Computed values

zirconium diselenide [P4/nmm], arsenic atom occupying a selenium lattice site (8-fold site), 1/16 substitution
functional: N12
remark: doubtful: it relaxed to a cell whose proportions differ from the given one's by over 8%
substitution energy: 0.22 eV

Nb3Te4 [P63/m], Sn substituting for Nb, 1 in 12
functional: HSE
substitution energy: 2.51 eV

Ge1 Si5 [Pmn2_1], nitrogen atom occupying a germanium lattice site, 1/4 substitution
functional: r2SCAN+rVV10
substitution energy: 1.26 eV

B4 Nb1 Ti2 [Immm], zirconium atom occupying a niobium lattice site, 1/5 substitution
functional: HSE
substitution energy: 0.05 eV

Al8 C3 N4 [R-3m], chlorine atom occupying a nitrogen lattice site (site 2 of 2), 1/12 substitution
functional: PET-MAD-S 1.6 (machine-learned potential)
substitution energy: 4.68 eV

Al4 Cu1 Pd2 [P4/mmm], tin atom occupying an aluminum lattice site, 1/16 substitution
functional: r²SCAN
substitution energy: 1.05 eV

Mg1 O4 V2 [R3m], gold atom occupying a magnesium lattice site (4-fold site), 1/4 substitution
functional: mBEEF
remark: doubtful: it includes the strain energy of another functional's geometry
substitution energy: 6.71 eV

Ca2 Pd3 Si1 [R-3m], germanium atom occupying a silicon lattice site, 1/4 substitution
functional: r²SCAN
substitution energy: 0.07 eV

LiN3 [R-3m], C substituting for N (1-fold site), 1 in 24
functional: BEEF-vdW
substitution energy: 2.44 eV

cubic Laves phase GdIr2, zirconium atom occupying a gadolinium lattice site, 1/8 substitution
functional: GGA-PBEsol
substitution energy: 0.42 eV

Ag1 La4 Pt3 [Pmm2], gold atom occupying a silver lattice site, 1/4 substitution
functional: r2SCAN+rVV10
remark: doubtful: it includes the strain energy of another functional's geometry
substitution energy: -1.28 eV

Ga4 In4 S1 Se7 [Cm], cadmium atom occupying a gallium lattice site (site 1 of 4), 1/8 substitution
functional: rVV10
substitution energy: 0.62 eV

Ba2 Cu1 O3 [Immm], rhenium atom occupying a copper lattice site, 1/5 substitution
functional: r2SCAN+D3(BJ)-ATM
remark: doubtful: it includes the strain energy of another functional's geometry
substitution energy: -0.82 eV

orthorhombic zinc silicon nitride, silver atom occupying a zinc lattice site, 1/8 substitution
functional: r²SCAN
substitution energy: 3.76 eV

Al1 La1 [Cmcm], gallium atom occupying an aluminum lattice site (10-fold site), 1/16 substitution
functional: GGA-PBEsol
substitution energy: -0.46 eV

Cu1 Ga1 Te4 Zn2 [I-42m], antimony atom occupying a tellurium lattice site, 1/16 substitution
functional: PET-OMAD-S (machine-learned potential)
substitution energy: 0.91 eV

β-GaS [P63/mmc], Sb substituting for Ga, 1 in 16
functional: rVV10
substitution energy: 2.51 eV

Ta3AlB8 [P6/mmm], Ti substituting for Ta (site 1 of 2), 1 in 12
functional: r2SCAN+SOC
remark: doubtful: it includes the strain energy of another functional's geometry
substitution energy: -1.69 eV

Gd1 Te6 Tl9 [I4/m], cadmium atom occupying a thallium lattice site (9-fold site), 1/18 substitution
functional: GGA-PBEsol
substitution energy: 0.60 eV

C5 Mo4 Si1 W2 [P3m1], antimony atom occupying a silicon lattice site, 1/4 substitution
functional: HSE
substitution energy: 2.59 eV

scheelite lutetium orthovanadate, titanium atom occupying a lutetium lattice site, 1/4 substitution
functional: HSE
remark: doubtful: it includes the strain energy of another functional's geometry
substitution energy: 2.92 eV

MoSi2-type Ti2Pd [I4/mmm], Lu substituting for Ti, 1 in 18
functional: WC
remark: doubtful: it includes the strain energy of another functional's geometry
substitution energy: 0.54 eV

Cu1 Ni1 Sr1 Zn1 [R3m], aluminum atom occupying a zinc lattice site, 1/8 substitution
functional: GGA-PBEsol
substitution energy: -0.52 eV

Al1 La3 O1 [Cmcm], zirconium atom occupying a lanthanum lattice site (15-fold site), 1/18 substitution
functional: r²SCAN
substitution energy: 0.43 eV

hcp elemental silver [P6_3/mmc], substitutional palladium, 1/36 substitution
functional: r²SCAN
remark: doubtful
substitution energy: -0.21 eV

NbRh [P4/mmm], Sc substituting for Nb, 1 in 16
functional: GGA-PBEsol
remark: doubtful
substitution energy: -0.46 eV

Au1 Pd7 [Fm-3m], cobalt atom occupying a palladium lattice site (next to 2 Au and 10 Pd), 1/28 substitution
functional: PET-OMat-S (machine-learned potential)
substitution energy: 0.12 eV

C1 P3 S4 Y8 [R-3m], lutetium atom occupying an yttrium lattice site (next to 1 C, 2 P and 3 S), 1/16 substitution
functional: GGA-PBEsol
substitution energy: 0.22 eV

Fr1 Pb1 Sb1 [C2/m], tin atom occupying an antimony lattice site, 1/12 substitution
functional: GGA-PBEsol
substitution energy: 0.54 eV

Ga1 La5 Ru2 [Fmmm], zinc atom occupying a gallium lattice site, 1/4 substitution
functional: PET-OMat-S (machine-learned potential)
substitution energy: 0.62 eV

CrZn6 [I4/mmm], Al substituting for Zn (site 1 of 2), 1 in 24
functional: r²SCAN
substitution energy: -0.19 eV

Al3 Au2 Hf1 Pt1 Zr2 [Amm2], nickel atom occupying a gold lattice site, 1/8 substitution
functional: r²SCAN
substitution energy: 0.30 eV